At the r²SCAN level, substitutional P on the C site (PC) in Re$_{2}$C in P6$_{3}$/mmc, #194 (1 out of 8) shows a density of states within about 0.4 eV of the Fermi level of 0.261 states/eV per atom.
At the PBE level, Hg substituting for Ga in Cr3Ga in Pm-3n (25% Hg) shows a density of states within about 0.4 eV of the Fermi level of 0.758 states/eV per atom.
At the LDA level, substitutional Bi on the Ge site (BiGe) in Ta$_{2}$W$_{3}$Ge$_{2}$Si$_{8}$ in Fmm2, #42 (25% Bi-doped) shows a density of states within about 0.4 eV of the Fermi level of 0.262 states/eV per atom.
At the LDA level, Hf8C5 in R-3m shows a density of states within about 0.4 eV of the Fermi level of 0.408 states/eV per atom.
At the PBEsol level, Hf substituting for Ti in α-Ti in P63/mmc (under +1.6% of biaxial strain in the (0001) plane, 1 in 36) shows a density of states within about 0.4 eV of the Fermi level of 1.212 states/eV per atom.
At the PBEsol level, a neutral Pb-on-Ba antisite defect (PbBa) in Ba$_{2}$CaPbNb$_{4}$O$_{12}$ in Fmmm, #69 (simulation box of 40 atoms) shows a density of states within about 0.4 eV of the Fermi level of 0.295 states/eV per atom.
At the PBE level, Zr substituting for Cr in CrH2 in Fm-3m (1 in 8) (remark: not the ground state) shows a density of states within about 0.4 eV of the Fermi level of 0.550 states/eV per atom, a spin polarisation near the Fermi level of 13.19 %, a net spin moment of the cell of 7.474 μB and a largest spin moment on one atom of 1.465 μB.
At the rev-vdW-DF2 level, an I-on-Te substitution (I_Te) (next to 3 W) in WNbTe4 in P-6m2 (6.25% I doping) shows a density of states within about 0.4 eV of the Fermi level of 0.487 states/eV per atom.
At the PBEsol level, RhPtO4 in Cmmm shows a density of states within about 0.4 eV of the Fermi level of 0.558 states/eV per atom.
According to r²SCAN, TiRuNb$_{2}$O$_{8}$ in C222, #21 (remark: doubtful) has a density of states within about 0.4 eV of the Fermi level of 0.097 states/eV per atom.
At the PBEsol level, substitutional Ca on the Y site (CaY) (next to 12 Y) in LaY$_{2}$ in P$\bar{6}$m2, #187 (25% Ca-doped) shows a density of states within about 0.4 eV of the Fermi level of 1.676 states/eV per atom.
According to WC, TiBiFe2O6 in #146 (remark: not the ground state; doubtful) has a density of states within about 0.4 eV of the Fermi level of 0.482 states/eV per atom and a spin polarisation near the Fermi level of -77.07 %.
According to revPBE, substitutional Cu on the Ni site (CuNi) in NiAl$_{3}$ in P$\bar{6}$m2, #187 (25% Cu-doped) has a density of states within about 0.4 eV of the Fermi level of 0.419 states/eV per atom.
According to PBE, TaMn$_{2}$ in P6$_{3}$/mmc, #194 has a density of states within about 0.4 eV of the Fermi level of 1.424 states/eV per atom.
According to PBEsol, a beta-Sn(100) slab in I4$_{1}$/amd, #141 (5.9 Å thin film) has a density of states within about 0.4 eV of the Fermi level of 0.601 states/eV per atom.
At the PBE+D3(BJ) level, WVS4 in #187 shows a density of states within about 0.4 eV of the Fermi level of 0.297 states/eV per atom, a spin polarisation near the Fermi level of -19.48 % and a largest spin moment on one atom of 0.691 μB.